Computed values

According to rVV10, MgBi2Te4 (R-3m) has an elastic constant C13 of 24.35 GPa, an elastic constant C33 of 45.44 GPa, an elastic constant C44 of 21.34 GPa and a Poisson's ratio (Hill average) of 0.276.